Simulation summary

At the r2SCAN meta-GGA level, Y2Ru2B2C (space group C2/m) (remark: metallic, and in good metals electrons carry most of the heat) shows a bulk over shear modulus of 1.95, a longitudinal sound speed of 5.96 km/s, a transverse sound speed of 3.29 km/s, a mean sound speed of 3.67 km/s, a Debye temperature of 444 K and a minimum lattice thermal conductivity of 1.2 W/(m K).
At the r2SCAN meta-GGA level, CdZnS2 (space group Cm) shows a bulk over shear modulus of 2.80, a longitudinal sound speed of 4.74 km/s, a transverse sound speed of 2.33 km/s, a mean sound speed of 2.62 km/s, a Debye temperature of 277 K and a minimum lattice thermal conductivity of 0.66 W/(m K).
According to r2SCAN meta-GGA, Al₃Cu₂Mg₉Si₇ (space group P6̄) (remark: metallic, and in good metals electrons carry most of the heat) has a bulk over shear modulus of 1.46, a longitudinal sound speed of 7.30 km/s, a transverse sound speed of 4.36 km/s, a mean sound speed of 4.83 km/s, a Debye temperature of 551 K and a minimum lattice thermal conductivity of 1.3 W/(m K).
At the r2SCAN meta-GGA level, AuZnCuO₄ (space group Imma) shows a bulk over shear modulus of 3.29, a longitudinal sound speed of 4.08 km/s, a transverse sound speed of 1.89 km/s, a mean sound speed of 2.13 km/s, a Debye temperature of 271 K and a minimum lattice thermal conductivity of 0.80 W/(m K).
At the r2SCAN meta-GGA level, Zn₆PdRh (space group P4/mmm) (remark: metallic, and in good metals electrons carry most of the heat) shows a bulk over shear modulus of 3.30, a longitudinal sound speed of 4.64 km/s, a transverse sound speed of 2.16 km/s, a mean sound speed of 2.43 km/s, a Debye temperature of 302 K and a minimum lattice thermal conductivity of 0.87 W/(m K).
At the r2SCAN meta-GGA level, Ga₂Ir₂Ta₂Zr (space group R3̄m) (remark: metallic, and in good metals electrons carry most of the heat) shows a bulk over shear modulus of 2.08, a longitudinal sound speed of 4.59 km/s, a transverse sound speed of 2.48 km/s, a mean sound speed of 2.77 km/s, a Debye temperature of 314 K and a minimum lattice thermal conductivity of 0.77 W/(m K).
According to r2SCAN meta-GGA, SnCuPt₃ (space group C2/c) (remark: metallic, and in good metals electrons carry most of the heat) has a bulk over shear modulus of 3.93, a longitudinal sound speed of 4.07 km/s, a transverse sound speed of 1.77 km/s, a mean sound speed of 2.00 km/s, a Debye temperature of 239 K and a minimum lattice thermal conductivity of 0.68 W/(m K).
At the r2SCAN meta-GGA level, ZnRbPO₄ (space group P2₁) shows a bulk over shear modulus of 2.07, a longitudinal sound speed of 4.24 km/s, a transverse sound speed of 2.30 km/s, a mean sound speed of 2.57 km/s, a Debye temperature of 308 K and a minimum lattice thermal conductivity of 0.80 W/(m K).
At the r2SCAN meta-GGA level, Hf₃MnSe₆ (space group R3̄) (remark: metallic, and in good metals electrons carry most of the heat) shows a bulk over shear modulus of 1.47, a longitudinal sound speed of 3.67 km/s, a transverse sound speed of 2.19 km/s, a mean sound speed of 2.42 km/s, a Debye temperature of 254 K and a minimum lattice thermal conductivity of 0.55 W/(m K).
At the r2SCAN meta-GGA level, Sr2Pt2ZnAl (space group Ibam) (remark: metallic, and in good metals electrons carry most of the heat) shows a bulk over shear modulus of 2.78, a longitudinal sound speed of 3.30 km/s, a transverse sound speed of 1.63 km/s, a mean sound speed of 1.83 km/s, a Debye temperature of 191 K and a minimum lattice thermal conductivity of 0.45 W/(m K).
According to r2SCAN meta-GGA, Pt₈Y₃Ca (space group P3m1) (remark: metallic, and in good metals electrons carry most of the heat) has a bulk over shear modulus of 3.31, a longitudinal sound speed of 4.13 km/s, a transverse sound speed of 1.92 km/s, a mean sound speed of 2.16 km/s, a Debye temperature of 242 K and a minimum lattice thermal conductivity of 0.63 W/(m K).
According to r2SCAN meta-GGA, BiIn₃Mg₁₂ (space group P4/mmm) (remark: metallic, and in good metals electrons carry most of the heat) has a bulk over shear modulus of 2.08, a longitudinal sound speed of 4.34 km/s, a transverse sound speed of 2.35 km/s, a mean sound speed of 2.62 km/s, a Debye temperature of 276 K and a minimum lattice thermal conductivity of 0.63 W/(m K).
According to r2SCAN meta-GGA, CuSrO₂ (space group Cmcm) has a bulk over shear modulus of 2.09, a longitudinal sound speed of 5.58 km/s, a transverse sound speed of 3.01 km/s, a mean sound speed of 3.36 km/s, a Debye temperature of 413 K and a minimum lattice thermal conductivity of 1.1 W/(m K).
At the r2SCAN+rVV10 level, Na₂N₂H₁₈B₁₂ (space group P3̄m1) shows a bulk over shear modulus of 2.84, a longitudinal sound speed of 4.58 km/s, a transverse sound speed of 2.24 km/s, a mean sound speed of 2.52 km/s, a Debye temperature of 359 K and a minimum lattice thermal conductivity of 1.2 W/(m K).
According to r2SCAN meta-GGA, Nb2MnNi3 (space group P63/mmc) (remark: metallic, and in good metals electrons carry most of the heat) has a bulk over shear modulus of 1.89, a longitudinal sound speed of 6.19 km/s, a transverse sound speed of 3.45 km/s, a mean sound speed of 3.84 km/s, a Debye temperature of 484 K and a minimum lattice thermal conductivity of 1.3 W/(m K).
According to r2SCAN meta-GGA, RhY₂CaO₆ (space group P2₁/c) has a bulk over shear modulus of 2.51, a longitudinal sound speed of 6.51 km/s, a transverse sound speed of 3.32 km/s, a mean sound speed of 3.72 km/s, a Debye temperature of 477 K and a minimum lattice thermal conductivity of 1.4 W/(m K).
According to r2SCAN meta-GGA, λ-LaBO₃ has a bulk over shear modulus of 2.18, a longitudinal sound speed of 5.86 km/s, a transverse sound speed of 3.12 km/s, a mean sound speed of 3.49 km/s, a Debye temperature of 449 K and a minimum lattice thermal conductivity of 1.3 W/(m K).
According to r2SCAN meta-GGA, AgCaSr (space group Cmcm) (remark: metallic, and in good metals electrons carry most of the heat) has a bulk over shear modulus of 2.03, a longitudinal sound speed of 3.24 km/s, a transverse sound speed of 1.76 km/s, a mean sound speed of 1.97 km/s, a Debye temperature of 181 K and a minimum lattice thermal conductivity of 0.36 W/(m K).
According to r2SCAN+rVV10, Ba6Nb5S17 (space group P1) has a bulk over shear modulus of 2.99, a longitudinal sound speed of 3.84 km/s, a transverse sound speed of 1.85 km/s, a mean sound speed of 2.08 km/s, a Debye temperature of 213 K and a minimum lattice thermal conductivity of 0.50 W/(m K).
At the r2SCAN meta-GGA level, Mo₂W₃Ta₃ (space group Immm) (remark: metallic, and in good metals electrons carry most of the heat) shows a bulk over shear modulus of 2.44, a longitudinal sound speed of 5.02 km/s, a transverse sound speed of 2.58 km/s, a mean sound speed of 2.89 km/s, a Debye temperature of 338 K and a minimum lattice thermal conductivity of 0.87 W/(m K).
According to r2SCAN+rVV10, Au2GaTe3 (space group Cc) (remark: metallic, and in good metals electrons carry most of the heat) has a bulk over shear modulus of 4.14, a longitudinal sound speed of 3.15 km/s, a transverse sound speed of 1.35 km/s, a mean sound speed of 1.52 km/s, a Debye temperature of 147 K and a minimum lattice thermal conductivity of 0.34 W/(m K).
At the r2SCAN meta-GGA level, ordered Hf₀.₅Ti₀.₅Ni (space group P2₁/m) (remark: metallic, and in good metals electrons carry most of the heat) shows a bulk over shear modulus of 3.70, a longitudinal sound speed of 4.79 km/s, a transverse sound speed of 2.13 km/s, a mean sound speed of 2.41 km/s, a Debye temperature of 292 K and a minimum lattice thermal conductivity of 0.84 W/(m K).
According to r2SCAN meta-GGA, BaAl2TeO6 (space group C2/c) has a bulk over shear modulus of 1.62, a longitudinal sound speed of 5.12 km/s, a transverse sound speed of 2.98 km/s, a mean sound speed of 3.31 km/s, a Debye temperature of 400 K and a minimum lattice thermal conductivity of 1.0 W/(m K).
According to r2SCAN meta-GGA, MnTe2 (space group Pnnm) (remark: metallic, and in good metals electrons carry most of the heat) has a bulk over shear modulus of 1.74, a longitudinal sound speed of 3.38 km/s, a transverse sound speed of 1.93 km/s, a mean sound speed of 2.14 km/s, a Debye temperature of 209 K and a minimum lattice thermal conductivity of 0.43 W/(m K).